DFT results

* In1 S1 Y3 (Cmcm): r2SCAN+rVV10 density of electronic states at εF 0.52 per eV per atom
* CaZn2Al2 (P4/nmm): r2SCAN meta-GGA density of electronic states at εF 0.35 per eV per atom
* LaNiCu2Al4 (R-3m): r2SCAN meta-GGA density of electronic states at εF 0.36 per eV per atom
* copper monotelluride (CuTe) (P4/nmm): r2SCAN+rVV10 density of electronic states at εF 0.51 per eV per atom
* Cu1 Pt1 Zn2 (P4/mmm): r2SCAN meta-GGA density of electronic states at εF 0.33 per eV per atom
* Fe2MnAl (I4mm): r2SCAN meta-GGA density of electronic states at εF 0.73 per eV per atom
* As3 Ge1 Te3 Y8 (R-3m): r2SCAN+rVV10 density of electronic states at εF 0.41 per eV per atom
* C3 Fe1 Y3 (Cmcm): r2SCAN meta-GGA density of electronic states at εF 0.32 per eV per atom
* O6 Ta2 Ti1 (C2/m): r2SCAN+U density of electronic states at εF 0.25 per eV per atom
* ordered Ta0.5Nb0.5Pt7 (P4/mmm): r2SCAN meta-GGA density of electronic states at εF 0.78 per eV per atom
* Ba2RhPt3In4 (P-4m2): r2SCAN meta-GGA density of electronic states at εF 0.53 per eV per atom
* Al1 Au6 Cu2 (Fmmm): r2SCAN meta-GGA density of electronic states at εF 0.28 per eV per atom